Relaxed structures from a DFT study of N on Si's site at the Si core of the basal 90° Shockley partial in SiC (P63mc)

They can include metastable forms and reference structures, such as a clean host or a free molecule. Learned potentials proposed many of the starting structures, and made any amorphous part.

The defect in the dipole's cell (C448NSi447, net moment 1 μB), relaxed in r2SCAN:
896
Lattice="19.5527 -20.1928 -1.5565 17.7566 20.1928 1.5522 0 0 12.3107" pbc="T T T"
Si 8.975 -2.386 -0.185
C 8.89 -5.505 -0.064
C 17.576 -17.966 -0.014
Si 19.367 -17.342 -0.008
C 19.452 -15.449 -0.012
Si 15.935 -14.801 -0.013
Si 21.241 -14.823 -0.012
C 15.968 -12.911 -0.013
C 21.282 -12.921 -0.013
Si 14.203 -12.283 -0.018
Si 19.51 -12.289 -0.013
Si 24.853 -12.308 -0.019
C 14.204 -10.408 -0.017
C 19.52 -10.397 -0.013
C 24.866 -10.396 -0.013
Si 12.429 -9.794 -0.019
Si 17.742 -9.769 -0.014
Si 23.085 -9.754 -0.012
Si 28.433 -9.758 -0.014
C 12.412 -7.919 -0.022
C 17.721 -7.875 -0.013
C 23.078 -7.842 -0.009
C 28.442 -7.828 -0.005
Si 8.884 -7.354 -0.037
Si 14.172 -7.285 -0.014
Si 19.491 -7.242 -0.011
Si 24.86 -7.194 -0.007
Si 30.235 -7.203 -0.011
C 14.131 -5.407 -0.01
C 19.438 -5.351 -0.009
C 24.833 -5.281 -0.002
C 30.263 -5.287 -0.01
Si 10.645 -4.888 -0.02
Si 5.409 -4.812 -0.021
Si 15.876 -4.749 -0.008
Si 21.204 -4.706 -0.009
Si 32.087 -4.692 -0.003
Si 26.623 -4.609 0.033
C 10.654 -3.057 -0.01
C 5.49 -2.926 -0.018
C 15.776 -2.858 0
C 21.09 -2.811 -0.012
C 32.176 -2.799 -0.005
Si 13.991 -2.254 0.002
Si 3.79 -2.238 0.013
Si 19.27 -2.198 -0.007
Si 24.655 -2.114 0.009
Si 30.388 -2.112 0.003
C 13.787 -0.366 0.027
C 19.064 -0.313 -0.005
C 36.011 -0.303 0.001
C 26.574 -2.667 0.089
C 4.054 -0.345 0.073
C 30.777 -0.306 0.129
Si 5.932 0.244 0.124
Si 11.993 0.229 0.071
Si 27.207 0.535 0.371
Si 9.407 0.205 1.202
C 8.072 -3.028 1.362
Si 25.104 0.531 1.396
C 8.968 2.096 1.413
C 20.231 -17.979 1.535
C 22.118 -15.465 1.529
C 16.805 -15.434 1.525
Si 18.583 -14.809 1.526
Si 23.919 -14.85 1.522
C 13.326 -12.887 1.523
C 18.622 -12.913 1.526
C 23.953 -12.938 1.522
Si 16.855 -12.283 1.524
Si 22.178 -12.294 1.525
C 11.549 -10.416 1.519
C 16.859 -10.4 1.524
C 22.191 -10.393 1.527
C 27.54 -10.406 1.524
Si 9.773 -9.809 1.519
Si 15.084 -9.779 1.522
Si 20.408 -9.762 1.527
Si 25.76 -9.752 1.526
C 9.765 -7.944 1.509
C 15.064 -7.896 1.523
C 20.392 -7.862 1.529
C 25.762 -7.83 1.531
Si 11.53 -7.326 1.523
Si 16.825 -7.258 1.527
Si 22.169 -7.224 1.53
Si 27.548 -7.185 1.537
C 6.257 -5.456 1.516
C 11.51 -5.465 1.528
C 16.774 -5.372 1.53
C 22.122 -5.329 1.531
Si 8.03 -4.877 1.456
Si 13.243 -4.788 1.528
Si 18.529 -4.726 1.531
Si 23.896 -4.673 1.534
Si 29.385 -4.657 1.545
C 2.888 -2.87 1.544
C 13.169 -2.897 1.541
C 18.416 -2.833 1.533
C 23.784 -2.777 1.533
Si 6.372 -2.358 1.527
Si 11.397 -2.311 1.526
Si 16.613 -2.217 1.54
Si 21.947 -2.174 1.53
Si 33.121 -2.175 1.537
C 21.713 -0.291 1.52
C 33.383 -0.284 1.526
Si 19.906 0.328 1.534
Si 35.171 0.334 1.538
C 14.385 2.178 1.549
C 19.731 2.22 1.538
C 24.916 2.382 1.545
Si 5.181 2.797 1.545
Si 10.754 2.758 1.515
Si 16.157 2.822 1.544
Si 21.475 2.864 1.534
Si 31.854 2.883 1.54
C 5.248 4.699 1.536
C 10.688 4.661 1.531
C 16.069 4.713 1.541
C 21.399 4.749 1.541
C 31.918 4.77 1.538
Si 7.056 5.309 1.509
Si 12.47 5.317 1.539
Si 17.839 5.356 1.541
Si 23.149 5.403 1.545
Si 28.432 5.43 1.523
C 7.078 7.232 1.528
C 12.444 7.228 1.541
C 17.798 7.251 1.542
C 23.119 7.282 1.543
C 28.43 7.303 1.527
Si 10.655 7.857 1.539
Si 16.013 7.871 1.543
Si 21.342 7.887 1.542
Si 26.654 7.909 1.54
C 10.658 9.775 1.544
C 16.007 9.767 1.545
C 21.329 9.765 1.541
C 26.647 9.771 1.534
Si 14.229 10.406 1.545
Si 19.558 10.397 1.543
Si 24.869 10.381 1.537
C 24.867 12.249 1.534
C 14.25 12.313 1.549
C 19.572 12.288 1.546
Si 16.04 12.932 1.549
Si 21.347 12.899 1.543
C 21.389 14.781 1.544
C 27.556 -5.265 1.551
C 29.454 -2.767 1.556
Si 27.668 -2.091 1.617
C 11.157 -0.421 1.592
C 1.345 -0.316 1.556
C 16.397 -0.331 1.557
Si 3.151 0.303 1.57
Si 14.574 0.285 1.582
Si 29.941 0.383 1.575
C 3.353 2.195 1.552
C 30.082 2.272 1.551
Si 26.664 2.99 1.597
C 26.666 4.843 1.564
C 16.095 14.826 1.553
Si 17.891 15.451 1.552
C 18.004 17.347 1.559
Si 16.255 17.995 1.559
C 6.745 -0.522 1.76
C 28.167 -0.24 1.753
C 8.277 -0.527 2.472
Si 8.809 -2.357 2.905
Si 8.883 -7.34 3.043
C 8.879 -5.48 3.019
Si 10.619 -4.832 3.048
Si 24.689 -2.118 3.045
C 24.423 -0.236 2.996
Si 22.566 0.36 3.044
Si 7.942 2.72 2.972
C 7.954 4.643 3.027
C 17.575 -17.964 3.067
Si 19.366 -17.341 3.071
C 19.451 -15.448 3.067
Si 15.949 -14.782 3.064
Si 21.24 -14.822 3.066
C 15.977 -12.898 3.065
C 21.282 -12.92 3.064
Si 14.208 -12.278 3.063
Si 19.51 -12.288 3.065
Si 24.855 -12.31 3.059
C 14.206 -10.406 3.062
C 19.52 -10.396 3.066
C 24.867 -10.398 3.065
Si 12.431 -9.797 3.058
Si 17.741 -9.768 3.065
Si 23.084 -9.755 3.066
Si 28.433 -9.757 3.067
C 12.418 -7.928 3.056
C 17.72 -7.875 3.066
C 23.077 -7.844 3.068
C 28.442 -7.828 3.077
Si 14.174 -7.285 3.061
Si 19.49 -7.242 3.068
Si 24.859 -7.197 3.07
Si 30.235 -7.204 3.082
C 14.134 -5.408 3.063
C 19.437 -5.352 3.07
C 24.833 -5.287 3.071
C 30.263 -5.289 3.095
Si 5.409 -4.818 3.065
Si 15.876 -4.747 3.069
Si 21.202 -4.707 3.069
Si 32.089 -4.697 3.082
Si 26.623 -4.618 3.08
C 5.495 -2.94 3.074
C 10.576 -2.937 3.056
C 15.773 -2.854 3.077
C 21.085 -2.814 3.068
C 32.185 -2.803 3.089
C 26.574 -2.686 3.085
Si 3.784 -2.247 3.083
Si 13.982 -2.248 3.084
Si 19.268 -2.199 3.072
Si 30.414 -2.114 3.089
C 13.703 -0.366 3.139
C 3.97 -0.349 3.114
C 19.056 -0.315 3.068
C 30.828 -0.254 3.066
C 36.008 -0.302 3.089
Si 5.765 0.241 3.148
Si 0.506 0.321 3.1
Si 17.253 0.311 3.083
Si 32.57 0.356 3.068
C 6.068 2.132 3.069
C 11.664 2.12 3.086
C 17.074 2.204 3.08
C 22.358 2.246 3.077
C 32.711 2.252 3.075
C 27.526 2.377 3.144
Si 2.486 2.831 3.094
Si 13.455 2.783 3.089
Si 18.829 2.843 3.076
Si 24.074 2.928 3.094
Si 34.485 2.869 3.077
Si 29.276 2.996 3.079
C 13.378 4.682 3.08
C 18.743 4.73 3.078
C 24.033 4.8 3.094
C 29.3 4.846 3.069
Si 9.759 5.281 3.066
Si 15.158 5.336 3.082
Si 20.502 5.374 3.079
Si 25.784 5.445 3.098
Si 31.07 5.432 3.074
C 9.758 7.21 3.076
C 15.123 7.24 3.082
C 20.464 7.262 3.08
C 25.771 7.311 3.083
Si 7.978 7.865 3.071
Si 13.334 7.863 3.082
Si 18.684 7.879 3.081
Si 23.995 7.904 3.081
Si 29.31 7.912 3.07
C 13.332 9.769 3.085
C 18.672 9.766 3.082
C 23.984 9.77 3.077
Si 11.553 10.421 3.084
Si 16.898 10.401 3.084
Si 22.211 10.391 3.08
C 11.569 12.345 3.09
C 16.918 12.299 3.087
C 22.217 12.271 3.08
Si 18.699 12.919 3.086
Si 23.991 12.868 3.073
Si 13.367 12.952 3.09
C 13.414 14.849 3.094
C 18.753 14.809 3.09
Si 20.538 15.428 3.086
Si 15.223 15.467 3.094
C 15.332 17.364 3.098
Si 18.911 17.98 3.099
Si 11.823 0.22 3.187
Si 27.878 0.567 3.451
Si 8.34 0.214 4.294
C 8.058 -3.007 4.496
Si 29.967 0.548 4.49
C 8.796 2.082 4.503
C 20.227 -17.978 4.611
Si 22.035 -17.359 4.613
C 22.117 -15.464 4.605
C 16.804 -15.434 4.604
Si 18.583 -14.809 4.606
Si 23.918 -14.848 4.598
C 13.322 -12.887 4.601
C 18.622 -12.913 4.605
C 23.953 -12.937 4.598
Si 16.856 -12.281 4.604
Si 22.177 -12.294 4.603
C 11.549 -10.41 4.598
C 16.859 -10.398 4.605
C 22.191 -10.393 4.605
C 27.539 -10.407 4.602
Si 9.773 -9.808 4.595
Si 15.084 -9.776 4.602
Si 20.409 -9.761 4.605
Si 25.761 -9.751 4.604
C 9.766 -7.945 4.582
C 15.063 -7.892 4.602
C 20.394 -7.86 4.607
C 25.761 -7.827 4.61
Si 11.529 -7.324 4.587
Si 16.825 -7.257 4.605
Si 22.171 -7.221 4.607
Si 27.544 -7.175 4.617
C 6.257 -5.462 4.597
C 11.509 -5.459 4.581
C 16.774 -5.372 4.608
C 22.128 -5.324 4.609
C 27.535 -5.24 4.631
Si 8.021 -4.868 4.556
Si 13.249 -4.799 4.602
Si 18.528 -4.726 4.609
Si 23.906 -4.666 4.608
Si 29.339 -4.601 4.62
C 2.889 -2.864 4.625
C 13.184 -2.918 4.612
C 18.415 -2.833 4.611
C 23.813 -2.763 4.6
C 29.337 -2.63 4.623
Si 11.417 -2.365 4.625
Si 6.377 -2.299 4.61
Si 16.615 -2.217 4.616
Si 21.955 -2.171 4.602
Si 33.128 -2.173 4.62
C 16.411 -0.331 4.622
C 21.701 -0.292 4.576
C 33.366 -0.282 4.626
Si 14.6 0.287 4.639
Si 19.899 0.328 4.599
Si 35.16 0.337 4.628
Si 25.125 0.388 4.599
C 3.365 2.189 4.637
C 14.401 2.181 4.622
C 19.723 2.22 4.614
C 24.959 2.286 4.627
C 30.142 2.397 4.609
Si 10.684 2.685 4.599
Si 5.201 2.783 4.629
Si 16.165 2.825 4.62
Si 21.465 2.865 4.613
Si 31.893 2.938 4.612
C 10.655 4.621 4.611
C 5.255 4.689 4.616
C 16.074 4.714 4.619
C 21.395 4.751 4.617
C 26.662 4.836 4.64
C 31.94 4.809 4.613
Si 7.063 5.296 4.589
Si 12.453 5.297 4.617
Si 17.842 5.357 4.618
Si 23.142 5.417 4.621
Si 28.423 5.452 4.615
C 7.08 7.224 4.606
C 12.436 7.218 4.619
C 17.8 7.252 4.62
C 23.115 7.291 4.619
C 28.425 7.318 4.613
Si 10.653 7.857 4.616
Si 16.015 7.872 4.62
Si 21.34 7.891 4.619
Si 26.651 7.916 4.619
C 10.658 9.776 4.622
C 16.007 9.767 4.623
C 21.327 9.768 4.619
C 26.643 9.775 4.612
Si 14.23 10.406 4.624
Si 19.557 10.397 4.621
Si 24.868 10.385 4.615
C 14.251 12.313 4.629
C 19.57 12.288 4.624
C 24.867 12.255 4.611
Si 16.04 12.932 4.628
Si 21.346 12.899 4.621
C 16.096 14.825 4.632
C 21.388 14.78 4.623
Si 17.892 15.452 4.631
C 18.005 17.349 4.638
Si 16.255 17.995 4.638
Si 27.384 -2.062 4.681
C 6.594 -0.402 4.689
C 1.355 -0.316 4.651
Si 3.177 0.298 4.672
Si 26.667 2.976 4.668
C 11.027 -0.534 4.836
C 26.9 -0.23 4.809
C 9.484 -0.554 5.513
Si 8.975 -2.386 5.97
C 17.572 -17.965 6.145
Si 19.366 -17.343 6.149
C 19.451 -15.449 6.146
Si 15.938 -14.794 6.14
Si 21.241 -14.824 6.145
C 15.97 -12.906 6.14
C 21.282 -12.921 6.143
Si 14.205 -12.277 6.14
Si 19.51 -12.288 6.144
Si 24.853 -12.308 6.137
C 14.204 -10.403 6.14
C 19.52 -10.396 6.144
C 24.866 -10.396 6.143
Si 12.429 -9.792 6.138
Si 17.741 -9.768 6.144
Si 23.084 -9.754 6.144
Si 28.433 -9.757 6.142
C 12.412 -7.918 6.134
C 17.721 -7.875 6.144
C 23.077 -7.843 6.146
Si 8.883 -7.353 6.119
Si 14.172 -7.284 6.142
Si 19.491 -7.241 6.146
Si 24.86 -7.194 6.149
Si 30.234 -7.198 6.146
C 8.89 -5.504 6.092
C 14.131 -5.407 6.145
C 19.438 -5.351 6.147
C 30.258 -5.278 6.148
Si 10.646 -4.888 6.135
Si 5.409 -4.812 6.135
Si 15.876 -4.749 6.148
Si 21.204 -4.705 6.147
C 10.654 -3.056 6.146
C 5.49 -2.925 6.138
C 21.09 -2.809 6.144
C 32.159 -2.779 6.149
Si 19.27 -2.197 6.149
Si 30.373 -2.102 6.144
C 24.239 -0.258 6.103
C 30.648 -0.214 6.084
Si 22.495 0.352 6.127
Si 32.491 0.375 6.135
C 11.691 2.122 6.142
C 22.348 2.247 6.148
Si 7.953 2.724 6.091
Si 24.066 2.936 6.149
Si 29.266 2.965 6.15
C 7.958 4.646 6.126
Si 9.759 5.284 6.145
Si 7.978 7.865 6.148
C 28.442 -7.826 6.151
C 24.832 -5.282 6.155
Si 32.079 -4.682 6.151
Si 26.621 -4.611 6.193
C 15.776 -2.857 6.155
Si 13.991 -2.254 6.157
Si 3.789 -2.237 6.169
Si 24.646 -2.112 6.169
C 13.788 -0.366 6.182
C 4.054 -0.345 6.23
C 19.063 -0.312 6.151
C 35.992 -0.301 6.171
Si 11.993 0.229 6.226
Si 0.489 0.324 6.179
Si 17.247 0.311 6.165
C 6.099 2.141 6.185
C 17.071 2.204 6.161
C 32.701 2.258 6.15
C 27.516 2.363 6.218
Si 13.467 2.795 6.153
Si 18.828 2.841 6.157
Si 34.482 2.868 6.157
C 13.383 4.689 6.156
C 18.743 4.729 6.158
C 24.028 4.804 6.153
C 29.29 4.833 6.152
Si 15.161 5.339 6.156
Si 20.502 5.373 6.157
Si 25.781 5.446 6.172
Si 31.062 5.429 6.151
C 9.759 7.213 6.153
C 15.124 7.241 6.158
C 20.464 7.262 6.158
C 25.769 7.312 6.16
Si 13.335 7.862 6.157
Si 18.684 7.879 6.159
Si 23.993 7.904 6.158
Si 29.31 7.922 6.151
C 13.334 9.768 6.161
C 18.672 9.766 6.161
C 23.983 9.771 6.155
Si 11.555 10.418 6.163
Si 16.898 10.401 6.162
Si 22.211 10.391 6.157
C 11.574 12.336 6.17
C 16.918 12.3 6.167
C 22.217 12.271 6.158
Si 18.699 12.92 6.165
Si 23.991 12.866 6.152
Si 13.369 12.952 6.17
C 18.752 14.81 6.169
C 13.417 14.85 6.176
Si 20.538 15.431 6.166
Si 15.224 15.468 6.172
C 15.334 17.365 6.177
Si 18.911 17.981 6.181
C 26.567 -2.675 6.255
Si 5.932 0.244 6.28
Si 27.178 0.549 6.535
Si 9.407 0.205 7.357
C 8.073 -3.028 7.518
Si 8.03 -4.877 7.612
Si 29.932 0.434 7.649
Si 25.087 0.538 7.556
C 8.969 2.096 7.569
C 20.228 -17.98 7.691
Si 22.038 -17.362 7.693
C 22.118 -15.466 7.685
C 16.8 -15.435 7.681
Si 23.919 -14.85 7.678
Si 18.58 -14.809 7.684
C 13.326 -12.888 7.679
C 18.62 -12.914 7.682
C 23.953 -12.938 7.678
Si 16.851 -12.289 7.682
Si 22.178 -12.295 7.681
C 11.549 -10.413 7.678
C 16.858 -10.404 7.682
C 22.191 -10.393 7.683
C 27.54 -10.405 7.68
Si 9.773 -9.808 7.676
Si 15.083 -9.78 7.68
Si 20.409 -9.762 7.683
Si 25.761 -9.751 7.682
C 9.765 -7.944 7.665
C 15.063 -7.896 7.679
C 20.393 -7.862 7.684
C 25.764 -7.827 7.687
Si 11.53 -7.326 7.679
Si 16.825 -7.258 7.683
Si 22.169 -7.224 7.685
Si 27.551 -7.18 7.694
C 6.257 -5.456 7.671
C 11.51 -5.465 7.683
C 16.774 -5.372 7.686
C 22.122 -5.329 7.687
C 27.56 -5.257 7.709
Si 13.243 -4.788 7.684
Si 18.528 -4.726 7.686
Si 23.895 -4.672 7.691
Si 29.386 -4.635 7.704
C 2.887 -2.87 7.699
C 13.169 -2.897 7.696
C 18.416 -2.833 7.688
C 23.782 -2.777 7.694
C 29.458 -2.729 7.719
Si 6.373 -2.358 7.682
Si 11.398 -2.311 7.681
Si 16.613 -2.217 7.696
Si 21.944 -2.173 7.689
Si 33.097 -2.164 7.698
C 11.157 -0.421 7.747
C 1.342 -0.316 7.712
C 16.396 -0.331 7.712
C 21.703 -0.291 7.686
C 33.296 -0.273 7.701
Si 3.15 0.303 7.726
Si 14.574 0.285 7.737
Si 19.901 0.329 7.695
Si 35.131 0.339 7.703
C 3.352 2.195 7.708
C 14.385 2.178 7.705
C 19.729 2.221 7.696
C 30.086 2.316 7.673
C 24.912 2.39 7.7
Si 5.181 2.797 7.701
Si 10.754 2.758 7.671
Si 16.157 2.822 7.7
Si 21.472 2.865 7.692
Si 31.86 2.903 7.685
Si 26.662 2.996 7.748
C 5.248 4.698 7.692
C 10.689 4.661 7.686
C 16.069 4.713 7.697
C 21.398 4.75 7.697
C 31.921 4.784 7.69
C 26.662 4.851 7.719
Si 7.056 5.309 7.665
Si 12.47 5.317 7.695
Si 17.839 5.356 7.696
Si 23.147 5.405 7.701
Si 28.42 5.467 7.686
C 7.077 7.232 7.683
C 12.444 7.228 7.697
C 17.798 7.252 7.697
C 23.119 7.284 7.698
C 28.424 7.328 7.689
Si 10.655 7.857 7.695
Si 16.013 7.872 7.698
Si 21.342 7.888 7.697
Si 26.649 7.919 7.697
C 10.658 9.776 7.7
C 16.006 9.767 7.701
C 21.329 9.766 7.697
C 26.643 9.778 7.69
Si 14.229 10.406 7.703
Si 19.558 10.397 7.699
Si 24.867 10.384 7.693
C 14.25 12.315 7.709
C 19.572 12.288 7.702
C 24.866 12.252 7.689
Si 16.039 12.933 7.707
Si 21.347 12.9 7.698
C 16.093 14.828 7.712
C 21.389 14.782 7.7
Si 17.889 15.452 7.709
C 17.999 17.349 7.717
Si 16.248 17.996 7.718
Si 27.666 -2.073 7.772
C 6.746 -0.522 7.915
C 28.177 -0.212 7.902
C 8.278 -0.526 8.627
Si 8.809 -2.357 9.061
Si 7.942 2.72 9.128
C 17.571 -17.964 9.223
Si 19.363 -17.342 9.227
C 19.449 -15.449 9.222
Si 15.929 -14.81 9.219
Si 21.239 -14.822 9.222
C 15.965 -12.917 9.22
C 21.28 -12.92 9.22
Si 14.204 -12.285 9.22
Si 19.509 -12.289 9.221
Si 24.855 -12.31 9.214
C 14.205 -10.41 9.22
C 19.52 -10.397 9.222
C 24.868 -10.397 9.22
Si 12.432 -9.798 9.216
Si 17.741 -9.77 9.221
Si 23.085 -9.754 9.221
Si 28.433 -9.756 9.222
C 12.419 -7.929 9.213
C 17.72 -7.876 9.222
C 23.079 -7.843 9.224
C 28.443 -7.825 9.233
Si 8.884 -7.341 9.199
Si 14.174 -7.286 9.217
Si 19.49 -7.242 9.223
Si 24.861 -7.195 9.225
Si 30.234 -7.198 9.237
C 8.879 -5.48 9.175
C 14.134 -5.408 9.218
C 19.436 -5.353 9.225
C 24.836 -5.284 9.227
Si 5.409 -4.818 9.221
Si 10.619 -4.832 9.204
Si 15.875 -4.747 9.225
Si 21.201 -4.707 9.225
Si 32.072 -4.67 9.239
Si 26.627 -4.61 9.237
C 5.496 -2.94 9.229
C 10.576 -2.937 9.211
C 15.773 -2.854 9.232
C 21.084 -2.815 9.225
C 32.151 -2.754 9.25
C 26.584 -2.673 9.245
Si 3.785 -2.247 9.238
Si 13.982 -2.248 9.24
Si 19.267 -2.199 9.229
Si 24.693 -2.116 9.202
C 19.053 -0.315 9.227
C 35.994 -0.3 9.239
C 24.435 -0.233 9.158
Si 17.252 0.311 9.24
Si 22.57 0.361 9.205
C 6.068 2.132 9.224
C 11.664 2.121 9.242
C 17.074 2.204 9.236
C 22.36 2.247 9.233
C 32.71 2.261 9.222
Si 13.455 2.783 9.245
Si 18.829 2.844 9.233
Si 24.075 2.933 9.25
Si 34.483 2.871 9.234
Si 29.274 3.022 9.193
C 7.954 4.643 9.182
C 13.378 4.682 9.236
C 18.743 4.731 9.234
C 29.295 4.863 9.219
Si 9.759 5.281 9.221
Si 15.158 5.336 9.237
Si 20.502 5.374 9.235
Si 31.065 5.43 9.227
C 9.758 7.21 9.232
C 15.122 7.24 9.237
C 20.464 7.263 9.236
C 25.77 7.313 9.24
Si 7.978 7.866 9.226
Si 13.333 7.863 9.238
Si 18.683 7.879 9.236
Si 23.994 7.905 9.237
Si 29.31 7.915 9.232
C 13.331 9.77 9.241
C 18.672 9.766 9.238
C 23.983 9.771 9.233
Si 11.553 10.424 9.24
Si 16.898 10.401 9.24
Si 22.211 10.391 9.235
C 11.568 12.35 9.246
C 16.919 12.3 9.243
C 22.217 12.271 9.236
Si 18.699 12.92 9.242
Si 23.991 12.869 9.229
Si 13.364 12.961 9.247
C 18.753 14.81 9.245
Si 20.538 15.428 9.242
C 30.259 -5.279 9.25
Si 30.373 -2.04 9.291
C 13.702 -0.366 9.295
C 3.972 -0.349 9.268
C 30.671 -0.087 9.294
Si 5.766 0.241 9.303
Si 11.823 0.22 9.342
Si 0.499 0.322 9.253
Si 32.501 0.392 9.266
C 27.533 2.394 9.291
C 24.031 4.803 9.25
Si 25.782 5.448 9.255
C 13.405 14.866 9.253
Si 15.216 15.475 9.25
C 15.314 17.375 9.255
Si 18.909 17.981 9.255
Si 28.012 0.629 9.594
N 29.73 0.744 10.197
Si 8.34 0.214 10.449
C 9.767 -7.947 10.738
Si 11.529 -7.324 10.743
C 11.508 -5.46 10.736
Si 8.021 -4.868 10.711
C 8.058 -3.007 10.651
C 21.706 -0.293 10.733
Si 25.183 0.401 10.736
C 8.796 2.082 10.658
C 30.077 2.2 10.657
Si 7.063 5.296 10.744
C 20.229 -17.978 10.764
Si 22.036 -17.359 10.767
C 22.118 -15.464 10.759
C 16.796 -15.442 10.759
Si 18.578 -14.813 10.76
Si 23.918 -14.848 10.753
C 13.32 -12.908 10.756
C 18.619 -12.916 10.76
C 23.953 -12.937 10.753
Si 16.851 -12.291 10.758
Si 22.178 -12.294 10.758
C 11.551 -10.416 10.754
C 16.858 -10.404 10.758
C 22.191 -10.393 10.76
C 27.539 -10.407 10.757
Si 9.775 -9.811 10.75
Si 15.083 -9.779 10.757
Si 20.409 -9.761 10.76
Si 25.761 -9.751 10.76
C 15.063 -7.894 10.757
C 20.394 -7.86 10.761
C 25.762 -7.826 10.765
Si 16.824 -7.258 10.76
Si 22.172 -7.221 10.762
Si 27.546 -7.173 10.772
C 6.258 -5.463 10.753
C 16.773 -5.372 10.763
C 22.128 -5.324 10.764
C 27.538 -5.237 10.786
Si 13.249 -4.799 10.758
Si 18.528 -4.727 10.764
Si 23.906 -4.666 10.763
Si 29.343 -4.597 10.778
C 2.89 -2.865 10.778
C 13.183 -2.919 10.768
C 18.414 -2.834 10.767
C 23.815 -2.764 10.754
C 29.335 -2.623 10.794
Si 11.416 -2.365 10.781
Si 6.377 -2.299 10.765
Si 16.614 -2.218 10.771
Si 21.956 -2.173 10.757
Si 33.123 -2.163 10.779
Si 27.414 -2.046 10.835
C 6.595 -0.402 10.845
C 1.358 -0.316 10.8
C 16.41 -0.331 10.778
C 33.359 -0.275 10.776
Si 3.178 0.298 10.824
Si 14.599 0.287 10.795
Si 19.901 0.328 10.756
Si 35.155 0.338 10.78
C 3.367 2.189 10.791
C 14.4 2.18 10.778
C 19.725 2.22 10.77
C 24.97 2.291 10.777
Si 10.684 2.685 10.754
Si 5.201 2.783 10.784
Si 16.164 2.825 10.775
Si 21.468 2.865 10.769
Si 31.851 2.86 10.751
Si 26.676 2.981 10.822
C 10.655 4.621 10.766
C 5.255 4.688 10.771
C 16.073 4.715 10.774
C 21.395 4.751 10.773
C 26.663 4.838 10.797
C 31.903 4.754 10.765
Si 12.453 5.297 10.772
Si 17.842 5.357 10.774
Si 23.142 5.417 10.778
Si 28.427 5.438 10.774
C 7.08 7.224 10.761
C 12.436 7.218 10.774
C 17.8 7.252 10.775
C 23.115 7.291 10.776
C 28.427 7.308 10.773
Si 10.653 7.857 10.771
Si 16.014 7.872 10.775
Si 21.34 7.891 10.775
Si 26.653 7.912 10.777
C 10.658 9.776 10.776
C 16.007 9.767 10.778
C 21.327 9.768 10.774
C 26.645 9.772 10.768
Si 14.229 10.408 10.778
Si 19.557 10.398 10.777
Si 24.869 10.384 10.77
C 14.251 12.316 10.782
C 19.571 12.288 10.779
C 24.868 12.254 10.766
Si 16.04 12.935 10.782
Si 21.346 12.899 10.776
C 16.093 14.83 10.785
C 21.389 14.78 10.778
Si 17.89 15.453 10.785
C 18 17.352 10.792
Si 16.248 17.998 10.793
C 27.022 -0.19 10.93
C 11.027 -0.534 10.991
C 9.484 -0.554 11.668
C 24.276 -0.257 12.236
Si 7.953 2.724 12.246
Si 0.498 0.322 12.327
Si 17.247 0.311 12.32
Si 22.518 0.351 12.273
Si 32.51 0.361 12.302
C 6.099 2.141 12.34
C 11.69 2.122 12.297
C 17.072 2.204 12.316
C 22.355 2.245 12.301
C 32.686 2.245 12.305
Si 13.467 2.795 12.308
Si 18.829 2.841 12.312
Si 24.074 2.932 12.303
Si 29.27 2.854 12.29
Si 34.471 2.862 12.312
C 7.958 4.646 12.282
C 13.383 4.689 12.311
C 18.743 4.729 12.313
C 24.03 4.802 12.308
C 29.302 4.759 12.287
Si 9.76 5.284 12.3
Si 15.161 5.339 12.311
Si 20.502 5.373 12.313
Si 25.783 5.442 12.329
Si 31.056 5.399 12.305
C 9.759 7.213 12.308
C 15.124 7.241 12.313
C 20.464 7.262 12.314
C 25.769 7.309 12.316
Si 7.978 7.865 12.303
Si 13.335 7.862 12.312
Si 18.683 7.879 12.314
Si 23.994 7.903 12.314
Si 29.312 7.913 12.307
C 13.334 9.768 12.315
C 18.672 9.766 12.316
C 23.984 9.77 12.31
Si 11.555 10.418 12.316
Si 16.898 10.401 12.317
Si 22.212 10.39 12.313
C 11.574 12.336 12.322
C 16.918 12.3 12.32
C 22.218 12.27 12.314
Si 18.699 12.92 12.319
Si 23.992 12.865 12.308
Si 13.368 12.955 12.32
C 18.753 14.81 12.322
C 13.414 14.857 12.322
Si 20.539 15.431 12.32
Si 15.222 15.471 12.326
C 15.33 17.369 12.33
Si 18.912 17.981 12.334
C 27.507 2.35 12.379
